DFT (LDA) run on copper sulfide (CuS2) (space group R-3m, rhombohedral) finished: wavenumber of the lowest-lying optical phonon at the Brillouin zone centre (negative if imaginary) = 140.2 cm-1